Simulation summary

When gaseous NbF2Cl3 (name: trichlorodifluoroniobium) is calculated with ωB97X-D3(BJ), the E_ZPE is 0.236 eV, the smallest harmonic wavenumber is 68 cm⁻¹ and the maximum harmonic wavenumber ν̃_max is 697 cm⁻¹.

When the gas-phase dissociative electron attachment e⁻ + Me2SO → CH3S(O)CH2 + H⁻ (parent molecule: dimethyl sulfoxide) is calculated with PBE0-D3(BJ)//ωB97X-D3(BJ) (remark: not checked against measurements), the thermochemical threshold at 0 K is 3.57 eV.

When the reaction SiCl2* → SiCl* + Cl* on Si-terminated NbSi2(10-12) is calculated with r2SCAN+rVV10//rev-vdW-DF2 (remark: the same calculation in rev-vdW-DF2 missed its lab check), the barrier height from the adsorbed reactant to the transition state is 0.30 eV and the Ea,app (from the gas-phase reactant) is -2.04 eV.

When the etch step (*N)SnF3 + HCl(g) → *NH + SnClF3(g) (HCl breaking the last Sn-N back bond; once the site has reacted with 2 HF; Sn in place of the reacting Si atom; the site also has a dative bond to *NH; the site also has a dative bond to *NH2) on β-Si₃N₄(0001) surface with 6.0 NH₂ groups and 6.0 NH groups per nm² (1.50 nm² surface cell) is calculated with RPBE//r2SCAN+rVV10 (remark: r2SCAN+rVV10 missed its lab check on barriers; a higher saddle may lie on the way; the saddle covers only a later part of the step; the saddle covers only part of the step), the reverse activation barrier with respect to the adsorbed final state is 1.92 eV.

When a C atom (in C6H5CoO; bonded to O and Co, and to 3 Ru of the surface) of reacted CoCp(CO)2 (split into C6H5CoO (on Ru) and CO (on Ru)) on pristine Ru(0001) (coverage 0.99 × 10¹⁴ cm⁻²) is calculated with RPBE ΔSCF on r2SCAN+rVV10 geometries (remark: not checked against measurements; other products may be lower), the C 1s core-level shift (CLS) referenced to gaseous CpCo(CO)₂ (C bonded to O and Co) after addition of the adsorbate-free substrate's work function is -2.47 eV.

We ran r2SCAN+rVV10 on the previously adsorbate-free (110) face of rutile-structure TiO₂ loaded with 1.7 HCl per square nanometer (1.15 nm² surface cell) (remark: sensitive to the slab's thickness) and found that its number of broken back bonds per cell is 0.0.

We ran DD-r2SCAN on a Tc(Si) center in 4H-silicon carbide (quasi-cubic Si site, spin moment 2 μB in charge state +1 and 1 μB in charge state 0) (remark: such values missed their lab check) and found that its Eem^vert (e⁻ capture, initial q = +1) is 1.40 eV, its vertical defect-to-conduction-band transition energy, initial charge 0 is 1.91 eV, its photon energy of vertical emission on hole capture at charge 0, if radiative is 1.59 eV and its vertical optical transition energy for hole ionization at q = +1 is 2.10 eV.

We ran r2SCAN+rVV10//rev-vdW-DF2 on Rh(cyclo[CH2CHCHCHCHCH])(EtCp) adsorbed on Rh(211) (remark: the same calculation in rev-vdW-DF2 missed its lab check; a bond is so stretched that an adsorbate may be little more than its pieces; some starts fell apart, so it may be short-lived; the slab's lower magnetic state isn't used) and found that its E_f [reference phases: Rh(s), CH₄(g), H₂(g)] is 9.98 eV.